crystal  space group  case  theory  remark  result
MoFe2B4  Immm, orthorhombic  (001)-oriented surface, 12.5 Å film  r2SCAN  -  DOS near EF (about ±0.2 eV) 0.356 states/eV per atom; spin polarisation of the electronic states near the Fermi level -38.89 %; maximum site-projected spin moment 2.094 μ_B
2H-SiC  P63mc  neutral Si-on-C antisite, under -0.75% of biaxial strain in the (0001) plane, 36-atom cell, C-rich  PBEsol  -  formation enthalpy 5.0 eV
ZnNi3O4  R-3m, rhombohedral  Ga on the Ni site (Ga_Ni), 1 in 12  PBEsol  -  ΔE_sub -1.5 eV
Pt4SeS7  P3m1, trigonal  -  r2SCAN+D3(BJ)  -  unit-cell parameter a 7.144 Å; c-axis length 5.117 Å; mass per unit volume 7.958 g/cm3; avg. NN distance rNN 2.395 Å; average interlayer spacing 5.117 Å
SrSe  I4/mmm  neutral Se vacancy, under +3% of biaxial strain in the (001) plane, 32-atom cell  PBEsol  -  average outward movement of the atoms coordinating the defect site 0.008 Å; maximum displacement of a host atom from its unrelaxed position 0.034 Å
GeBi2S2Te2  R-3m, rhombohedral  -  LDA  -  atomic volume 26 Å^3/atom
HfZrSi2O8  I-4m2  neutral Si vacancy (site 1 of 2), 36-atom cell, from the pure elements  PBE  -  formation enthalpy 14.7 eV
Al3Co  -  (111) film, about 11 Å thick, with Ag for the outermost Al  LDA  -  calculated E_gap 0.0 eV
SnGe2SiO8  C2/m, monoclinic  -  PBE0  -  calculated widest gap in the density of states around EF 4.601 eV; calculated highest occupied to lowest unoccupied eigenvalue gap 4.601 eV
chalcopyrite CuBS2  -  (110)-oriented surface, 5.3 Å film  PET-MAD-S 1.6 (machine-learned potential)  -  E_surf 0.4 J m⁻²
Co2RhIr  Pmm2, orthorhombic  -  r2SCAN  -  DOS near EF (about ±0.4 eV) 0.880 states/eV per atom; spin polarisation of the electronic states near the Fermi level -31.15 %; maximum site-projected spin moment 2.159 μ_B
Ge3Si5  Pm, monoclinic  Ga on the Si site (Ga_Si) (site 5 of 5), 1 in 20  SCAN  doubtful: it includes the strain energy of another functional's geometry  ΔE_sub 0.5 eV